Computed values

According to r2SCAN meta-GGA, Al7P2As3Sb2 (space group Cm) (on the lattice of Ga7P2As3Sb2) has a mean distance to the nearest neighbour of 2.443 Å and a mean distance from the Al site to its 4 nearest neighbours of 2.488 Å. According to DFT (PBEsol), L12 AlCo₃ ((001)-plane biaxial strain: +3%, cell clamped out of plane) has a mean distance to the nearest neighbour of 2.531 Å, a shortest distance from Co to its first shell of neighbours of 2.531 Å and a longest distance from Co to its first shell of neighbours of 2.569 Å. At the r2SCAN meta-GGA level, orthorhombic InSbO₄ (indium antimonate) (space group #65) (lattice fixed to that of BiSbO₄) shows a mean distance to the nearest neighbour of 2.099 Å and a mean distance from the In site to its 6 nearest neighbours of 2.271 Å. At the r2SCAN meta-GGA level, monoclinic NaGaBi (space group #12) (under +2.4% shear between [100] and [010]) (remark: doubtful: the cell may not be fully relaxed) shows a mean distance to the nearest neighbour of 2.822 Å, a shortest distance from Bi to its first shell of neighbours of 2.821 Å and a longest distance from Bi to its first shell of neighbours of 3.277 Å. According to HSE06 hybrid DFT, rhombohedral Li₇TaO₆ (space group #146) (under +3% shear between [112̄0] and [11̄00]) has a mean distance to the nearest neighbour of 1.913 Å, a shortest distance from Ta to its first shell of neighbours of 1.976 Å and a longest distance from Ta to its first shell of neighbours of 2.028 Å. At the r2SCAN meta-GGA level, tetragonal PtAg₃ (space group #139) (lattice fixed to that of PtZn₃) shows a mean distance to the nearest neighbour of 2.645 Å and a mean distance from the Ag site to its 12 nearest neighbours of 2.703 Å. At the r2SCAN meta-GGA level, monoclinic Ca₂AgGe₂ (space group #12) (lattice fixed to that of Ca₂CuGe₂) shows a mean distance to the nearest neighbour of 2.720 Å and a mean distance from the Ag site to its 4 nearest neighbours of 2.652 Å. According to HSE06 hybrid DFT, Rb2Pb2AsP (space group R3m) (on the lattice of Cs2Pb2AsP) has a mean distance to the nearest neighbour of 3.001 Å and a mean distance from the Rb site to its 3 nearest neighbours of 3.376 Å. According to r2SCAN meta-GGA, monoclinic Ag₄In₃Sn₃ (space group #13) (lattice fixed to that of Ni₄In₃Sn₃) has a mean distance to the nearest neighbour of 2.597 Å and a mean distance from the Ag site to its 11 nearest neighbours of 2.825 Å. At the r2SCAN meta-GGA level, tetragonal Y₄Zn₄AlPb (space group #83) ((100)-plane biaxial strain: -2.4%, cell clamped out of plane) shows a mean distance to the nearest neighbour of 2.717 Å, a shortest distance from Zn to its first shell of neighbours of 2.456 Å and a longest distance from Zn to its first shell of neighbours of 3.121 Å. At the r2SCAN+D3(BJ) level, trigonal ZrTaS₂Te₂ (space group #156) ([11̄00] axis strained by -3.6%, remaining dimensions unchanged) shows a mean distance to the nearest neighbour of 2.604 Å, a shortest distance from S to its first shell of neighbours of 2.473 Å and a longest distance from S to its first shell of neighbours of 2.523 Å. According to DFT (PBEsol), FeCo3 (space group Pm-3m) (on the lattice of TiCo3) (remark: doubtful) has a mean distance to the nearest neighbour of 2.513 Å and a mean distance from the Fe site to its 12 nearest neighbours of 2.513 Å.